Simulation summary

r2SCAN+rVV10 predicts that (cyclopentadienyl)indium adsorbed on a full inhibitor layer of (dimethylamino)trimethylsilane (bound by SiMe3(NMe2) + H* → SiC3H9* + C2H7N; 2.5 per nm²), less one molecule per cell, on amorphous HfO2 with 6.7 OH per nm² (1.19 nm² cell) (remark: one patch of a glass that a learned potential made) has a d(In_ads–Hf_surf), shortest of 4.07 Å, an In height of the precursor above the pristine layer's top heavy atom of -2.8 Å and a net Bader charge on the adsorbed molecule of 0.04 e.